With DFT-r2SCAN, we obtain for SiO2 (Pccn) (+3% biaxial strain in the (100) plane) a hole mass (harmonic mean over directions) of 2.724 m_e and a mean in-plane stress, positive in tension of 6.428 GPa.
Calculations on ScGe2SbTe5 (P3m1) (+1% biaxial strain in the (0001) plane) with DFT-PBE yield a hole mass (harmonic mean over directions) of 0.125 m_e.
With DFT-PBEsol, we obtain for InSc5N6 (P2/m) (+2.4% biaxial strain in the (001) plane) a hole mass (harmonic mean over directions) of 0.415 m_e, an energy relative to the unstrained cell of 18.15 meV/atom and a mean in-plane stress, positive in tension of 10.43 GPa.
With r2SCAN+D3(BJ)-ATM, we obtain for In2Ga2SSe3 (P3m1) a hole mass (harmonic mean over directions) of 0.307 m_e.
Calculations on La2ScAlO6 (P4/mmm) with DFT-PBE (remark: doubtful) yield a hole mass (harmonic mean over directions) of 1.134 m_e.
With WC, we obtain for TiZrPb2O6 (Pmm2) (+1.6% biaxial strain in the (001) plane) (remark: doubtful) a hole mass (harmonic mean over directions) of 0.539 m_e.
Calculations on TiZrHf2O8 (C222) (+0.5% biaxial strain in the (001) plane) with DFT-PBEsol (remark: doubtful) yield a hole mass (harmonic mean over directions) of 2.795 m_e.
With SCAN, we obtain for B5P2As2Sb (Imm2) a hole mass (harmonic mean over directions) of 0.256 m_e.
Calculations on Zr2BiLiSe6 (Pmm2) (at 1.5 GPa) with DFT-PBEsol yield a hole mass (harmonic mean over directions) of 0.635 m_e.
With PBEsol+D3(BJ), we obtain for CdPTe3 (C2/m) (+2.4% biaxial strain in the (001) plane) a hole mass (harmonic mean over directions) of 0.411 m_e.
Calculations on La4Y2O9 (C2/m) with DFT-PBE (remark: doubtful) yield a hole mass (harmonic mean over directions) of 1.360 m_e.
Calculations on HfTi3O8 (Cm) (-1.5% biaxial strain in the (100) plane) with PW91 (remark: doubtful) yield a hole mass (harmonic mean over directions) of 3.402 m_e.
Calculations on CaGaSiH (P3m1) (on the lattice of CaGaGeH) with DFT-r2SCAN yield a hole mass (harmonic mean over directions) of 0.383 m_e.
Calculations on HfSi3O8 (P2) (+1.5% biaxial strain in the (001) plane, other dimensions held) with DFT (LDA) (remark: doubtful) yield a hole mass (harmonic mean over directions) of 2.071 m_e.
With DFT-PBEsol, we obtain for ZnSiO3 (R32) (-3% uniaxial strain along [0001], other dimensions held) (remark: doubtful) a hole mass (harmonic mean over directions) of 1.264 m_e.
With DFT-r2SCAN, we obtain for KGaSe2 (I-42d) a hole mass (harmonic mean over directions) of 0.595 m_e.
Calculations on MgGeO2 (P4mm) with rev-vdW-DF2 yield a hole mass (harmonic mean over directions) of 1.691 m_e.
Calculations on Ga2TeSe (R3m) with DFT-r2SCAN yield a hole mass (harmonic mean over directions) of 0.216 m_e.
Calculations on Al3Sc3YN7 (R3m) with BLYP (remark: doubtful: the gap is so narrow that the bands may be inverted) yield a hole mass (harmonic mean over directions) of 0.455 m_e.
With DFT-PBEsol, we obtain for ordered Cd0.75Zn0.25Te (Cm) (+1.5% biaxial strain in the (001) plane) a hole mass (harmonic mean over directions) of 0.189 m_e, an energy relative to the unstrained cell of 2.376 meV/atom and a mean in-plane stress, positive in tension of 0.848 GPa.
Calculations on AlB3N4 (Imm2) (at 1.5 GPa) with PBE+D3(BJ) (remark: doubtful) yield a hole mass (harmonic mean over directions) of 1.145 m_e.
With DFT-PBE, we obtain for AlScIn2N4 (Cm) (-2% uniaxial strain along [100]) a hole mass (harmonic mean over directions) of 1.256 m_e, an energy relative to the unstrained cell of 3.004 meV/atom and a uniaxial stress, positive in tension of -3.341 GPa.
With PBE+D3(BJ), we obtain for Ga6In2TeSe7 (P3m1) (+3.6% shear strain between [1-100] and [0001]) a hole mass (harmonic mean over directions) of 0.145 m_e, an energy relative to the unstrained cell of 0.966 meV/atom and a shear stress of 0.282 GPa.
With AM05, we obtain for GeSi5N8 (Pm) a hole mass (harmonic mean over directions) of 1.037 m_e.
Calculations on Al2GaInO6 (Cm) (+1.5% biaxial strain in the (100) plane) with DFT-PBEsol (remark: doubtful) yield a hole mass (harmonic mean over directions) of 3.040 m_e.
With PBE+D3(BJ), we obtain for In4Se3S (R3m) (-2.4% biaxial strain in the (0001) plane) a hole mass (harmonic mean over directions) of 0.194 m_e and a mean in-plane stress, positive in tension of -1.962 GPa.
With revPBE, we obtain for ordered HfS1.75Se0.25 (P3m1) (-2.25% biaxial strain in the (0001) plane) a hole mass (harmonic mean over directions) of 0.322 m_e.
Calculations on BaPbHfZrO6 (Pmmm) (-1% uniaxial strain along [010]) with rSCAN (remark: doubtful) yield a hole mass (harmonic mean over directions) of 1.606 m_e.
With RPBE+D3(BJ), we obtain for ordered In0.5Ga0.5Se (P63mc) a hole mass (harmonic mean over directions) of 0.171 m_e.
With DFT-PBE, we obtain for Sn2ZrBa3O9 (Cmmm) (remark: doubtful) a hole mass (harmonic mean over directions) of 1.110 m_e.
Calculations on HfGe2SiO8 (Pmmm) (at 7.5 GPa) with DFT-r2SCAN yield a hole mass (harmonic mean over directions) of 1.707 m_e.
Calculations on V2HgCdO7 (C2) with DFT (LDA) yield a hole mass (harmonic mean over directions) of 1.697 m_e.